DFT results

Calculations on hexagonal ZnNiNb [P-62m] with r2SCAN yield a quadrupole coupling size (Zn) of 7.15 MHz and a highest NQR line (Zn) of 1.92 MHz. Calculations on the 119Sn Mössbauer spectrum of Ca3Pd2Sn7 [Cmmm] with r2SCAN yield a mean isomer shift against CaSnO3 or SnO2 of 2.20 mm/s.